(100) CdHg$_{2}$Zn$_{2}$Te$_{5}$ surface in C2, film 15.0 angstroms in thickness by HSE06 hybrid DFT => electron affinity 4.16 eV
(001) BaAg$_{2}$HfSe$_{4}$ surface in I222, film 4.2 angstroms in thickness by optB88-vdW => electron affinity 3.43 eV
(010) NaCa$_{3}$Bi$_{2}$H surface in Immm, film 9.4 angstroms in thickness by DFT (PBEsol) => electron affinity 2.24 eV
Li$_{2}$HfBr$_{6}$ in P$\bar{3}$1m, 2D sheet, 2-layer slab by HSE06+D3 => electron affinity 3.56 eV